Within PBEsol+DMFT, WNb in Fd3̄m is found to have a largest persistent d-electron local moment in the paramagnet of 0.073 Bohr magnetons, a largest instantaneous d-shell moment m_inst of 1.711 Bohr magnetons and a ratio of the quasiparticle effective mass to the band mass of 1.052.
Pt₃ZnTi₈ in C2/m was studied in PBEsol+DMFT, where its largest persistent d-electron local moment in the paramagnet equals 0.124 Bohr magnetons, its largest instantaneous d-shell moment m_inst equals 1.649 Bohr magnetons and its ratio of the quasiparticle effective mass to the band mass equals 1.139.
MoHf₃C₄ in Cmmm was studied in PBEsol+DMFT, where its largest persistent d-electron local moment in the paramagnet equals 0.159 Bohr magnetons, its largest instantaneous d-shell moment m_inst equals 1.741 Bohr magnetons and its ratio of the quasiparticle effective mass to the band mass equals 1.063.
GaZnMn in P4/nmm was studied in PBEsol+DMFT, where its largest persistent d-electron local moment in the paramagnet equals 2.838 Bohr magnetons and its largest instantaneous d-shell moment m_inst equals 3.165 Bohr magnetons.
Within PBEsol+DMFT, YMoSn in P4/nmm is found to have a largest persistent d-electron local moment in the paramagnet of 0.128 Bohr magnetons, a largest instantaneous d-shell moment m_inst of 1.793 Bohr magnetons and a ratio of the quasiparticle effective mass to the band mass of 1.066.
Al₂Mn₄ScLaMg₂ in C222 was studied in PBEsol+DMFT, where its largest persistent d-electron local moment in the paramagnet equals 1.668 Bohr magnetons, its largest instantaneous d-shell moment m_inst equals 2.505 Bohr magnetons and its ratio of the quasiparticle effective mass to the band mass equals 2.801.
VSe in P6₃/mmc (-2.4% biaxial (0001) strain at constant perpendicular cell length) was studied in PBEsol+DMFT (remark: not the ground state), where its largest persistent d-electron local moment in the paramagnet equals 2.913 Bohr magnetons and its largest instantaneous d-shell moment m_inst equals 3.077 Bohr magnetons.
Co₂CaSi₂ in I4/mmm (fixed CaAg₂Si₂ cell) was studied in PBEsol+DMFT, where its largest persistent d-electron local moment in the paramagnet equals 0.344 Bohr magnetons, its largest instantaneous d-shell moment m_inst equals 1.394 Bohr magnetons and its ratio of the quasiparticle effective mass to the band mass equals 1.534.
NiTa₃ in Pm3̄n (fixed V₃Ni cell) was studied in PBEsol+DMFT, where its largest persistent d-electron local moment in the paramagnet equals 0.048 Bohr magnetons, its largest instantaneous d-shell moment m_inst equals 1.071 Bohr magnetons and its ratio of the quasiparticle effective mass to the band mass equals 1.041.
Within PBEsol+DMFT, Ir₂NbTiCa in I4̄m2 is found to have a largest persistent d-electron local moment in the paramagnet of 0.121 Bohr magnetons, a largest instantaneous d-shell moment m_inst of 1.743 Bohr magnetons and a ratio of the quasiparticle effective mass to the band mass of 1.093.
Within PBEsol+DMFT, Ni3Sn-type Rh₃Mo is found to have a largest persistent d-electron local moment in the paramagnet of 0.092 Bohr magnetons, a largest instantaneous d-shell moment m_inst of 1.796 Bohr magnetons and a ratio of the quasiparticle effective mass to the band mass of 1.170.
Nb2MoCo in P4/mmm (+2.4% uniaxial strain along [001]) was studied in PBEsol+DMFT, where its largest persistent d-electron local moment in the paramagnet equals 0.672 Bohr magnetons, its largest instantaneous d-shell moment m_inst equals 1.739 Bohr magnetons and its ratio of the quasiparticle effective mass to the band mass equals 1.654.